First-principles data

Al8HfSc3 in P3m1, neutral V_Sc (next to 12 Al, 1 Hf and 3 Sc), 36-atom cell by optPBE-vdW → DOS within ~0.4 eV of E_F 0.550 states/eV per atom